Computed values

LAK on r²SCAN geometries predicts that an O atom (bonded to 2 In and 2 Zn; 3.98 Å from the defect) at interstitial H (charge -1; as a hydroxyl; nearest metals Zn at 2.4 Å, Zn at 2.5 Å, Ga at 2.5 Å, Ga at 2.5 Å and In at 2.8 Å) in amorphous InGaZnO4 (a-InGaZnO4) (remark: such values missed their lab check; a learned potential made the glass; metals trap two of the electrons, and in HSE06 such forms are almost never as stable as charge +1) has a quadrupole coupling C_Q of ¹⁷O of 3.22 MHz.